Computed values

Q: What does LDA give for tetragonal Sn3CdO4 (P4mm)?
A: The conduction-band effective mass is 1.03 m_0.